DFT results

Within HSE06-D3(BJ)//r2SCAN+rVV10, the reaction Ga* + F* + SiBr4(g) → GaBr* + SiFBr3(g) at a top Ga atom (originally bonded to 3 F and 2 O) on F-terminated β-Ga$_2$O$_3$(010) (11.6 F/nm²) (1.37 nm² cell) (remark: not checked against measurements; the surface is metastable, as it has a lower form) is found to have a ΔE$_{rxn}$ for the ligand-uptake step of -1.19 eV.
Within RPBE//r2SCAN+rVV10, the reaction HfI2* + F* + SiI4(g) → HfI3* + SiFI3(g) at a top Hf atom (originally bonded to 5 F and 1 O) on am-HfO$_2$ with 6.7 F per nm² of surface (1.19 nm² cell) (remark: not checked against measurements; a state may be metastable; one patch of a glass that a learned potential made; the surface is metastable, as it has a lower form) is found to have a ΔE$_{rxn}$ for the ligand-uptake step of 0.16 eV.
Within HSE06-D3(BJ)//r2SCAN+rVV10, the reaction Al(PMe3)* + PMe3(g) → Al(PMe3)2* at the added Al atom (originally bonded to 5 F) on α-AlF$_3$(01$\bar{1}$2) with one extra AlF$_3$ formula unit (1.92 nm² cell) (remark: not checked against measurements; a state may be metastable) is found to have a ΔE$_{rxn}$ for the ligand-uptake step of -1.54 eV.
The reaction AlBr* + F* + SiBr4(g) → AlBr2* + SiFBr3(g) at a top Al atom (originally bonded to 3 F and 3 O) on fluorinated α-Al$_2$O$_3$(0001) with 10.2 F/nm² (in a rebuilt form of the surface, 1.37 nm² cell) was studied in rev-vdW-DF2//r2SCAN+rVV10 (remark: not checked against measurements; the starting site has a lower form; the surface has many rebuilt forms, and lower ones may exist), where its ΔE$_{rxn}$ for the ligand-uptake step equals -0.15 eV.
Within HSE06-D3(BJ)//r2SCAN+rVV10, the reaction Zr(HCOO)2* + F* + HCOOH(g) → Zr(HCOO)3* + HF(g) at a top Zr atom (originally bonded to already come out onto the surface, 6.4 Å from its site, and has 6 F) on fluorinated ($\bar{1}$11) facet of m-ZrO$_2$ carrying 18.0 F per square nanometre (in a rebuilt form of the surface, 1.33 nm² cell) (remark: not checked against measurements; includes a rearrangement of the surface; the surface has many rebuilt forms, and lower ones may exist; the surface is metastable, as it has a lower form) is found to have a ΔE$_{rxn}$ for the ligand-uptake step of 0.04 eV.
The reaction ZrH3* + F* + SiH4(g) → ZrH4* + SiH3F(g) at a top Zr atom (originally bonded to 6 F) on (100) surface of β-ZrF$_4$ (1.54 nm² cell) was studied in HSE06-D3(BJ)//r2SCAN+rVV10 (remark: not checked against measurements), where its ΔE$_{rxn}$ for the ligand-uptake step equals 1.01 eV.